Calculated properties

## CuBr (space group P-3m1, No. 164)
r²SCAN+rVV10 results
net magnetization: 0.0 Bohr magnetons per atom

## Zr5TiNi3 (space group Fmmm, No. 69)
r2SCAN meta-GGA results
net magnetization: 0.0 Bohr magnetons per atom

## BaPtF6 (space group R-3m, No. 166)
HSE06 hybrid DFT results
net magnetization: 0.0 Bohr magnetons per atom

## Li2VO3 (space group R-3c, No. 167)
r2SCAN meta-GGA results
net magnetization: 0.2 Bohr magnetons per atom

## TaBr3 (space group P-62m)
r²SCAN+rVV10 results
net magnetization: 0.0 Bohr magnetons per atom

## MnAs2 (space group I212121)
r2SCAN meta-GGA results
net magnetization: 0.0 Bohr magnetons per atom

## Ba(OCN)I (space group Pnma, No. 62)
r2SCAN meta-GGA results
net magnetization: 0.0 Bohr magnetons per atom

## Ti4Ta7C7F2 (space group P3m1, No. 156)
r²SCAN+rVV10 results
net magnetization: 0.0 Bohr magnetons per atom